Formula; System; Functional; Remark; Defect charge q stable over the whole Si₀.₇₅Ge₀.₂₅ bandgap [e]
B on Si's site with added H near the interface of HfO2/SiO2 on Si0.75Ge0.25(001) strained to Si; 3.1 Å below interface 1 on the Si₀.₇₅Ge₀.₂₅ side, top SiO₂/Si₀.₇₅Ge₀.₂₅(001) interface; r²SCAN; "one site in one model; shallow levels aren't counted"; 0.00
O vacancy near the SiO₂/Si₀.₇₅Ge₀.₂₅(001) interface, Si₀.₇₅Ge₀.₂₅ coherently strained to Si; 2-coordinated site (all Si) in amorphous SiO₂, 2.1 Å away from interface 2; HISS; "one site in one model; shallow levels aren't counted"; 0.00